Simulation summary

When an O atom (bonded to 1 In and 3 Zn; 3.81 Å from the defect) at an O vacancy (charge 0; the missing O was bonded to 1 In, 1 Ga and 1 Zn; nearest metals Ga at 1.6 Å, In at 1.8 Å, Zn at 1.9 Å, Zn at 3.1 Å and Zn at 3.1 Å) in reduced-density amorphous InGaZnO<sub>4</sub> (ρ = 5.53 g cm⁻³) is calculated with DFT-r2SCAN (remark: not checked against measurements; a learned potential made the glass; includes a lasting rearrangement of the glass; with the core hole its sign may differ), the initial-state chemical shift of the O 1s binding energy from its mean in the defect-free film is -0.47 eV and the defect-induced initial-state shift in the O 1s binding energy of the same atom is -0.07 eV.